Computed values

SiH2SiH2/MoSi2(10-11) (hexagonal phase, Si termination) was studied in rev-vdW-DF2 (remark: some starts fell apart, so it may be short-lived), where its net adsorbate charge (Bader partitioning of the electron density) equals -0.51 e, its adsorption-induced work function change at a coverage of one adsorbate per 1.07 nm² equals -0.36 eV and its highest-frequency harmonic mode of the adsorbate equals 2113 cm-1.